| Formula | Symmetry | System | Functional | Result |
|---|---|---|---|---|
| Nb5Se4 | I4/m | (001) surface, film 5.1 angstroms in thickness | DFT-r2SCAN | mean distance to the nearest neighbour 2.608 Å; distance between the film's outermost nuclei 3.781 Å; shortest distance between two atoms 2.542 Å |
| Mg2Si | P-62m | (10-10) surface, 18.2 Å film | DFT (LDA) | work function 3.87 eV |
| Fe4PtNi3 | R3m | - | DFT-PBEsol | formation energy 0.07 eV/atom |
| Ni3AuC | Pm-3m | neutral Ni-on-Au antisite, 35-atom cell | DFT-r2SCAN | mean outward shift of the defect site's first shell of neighbours -0.127 Å; largest shift of a host atom 0.136 Å |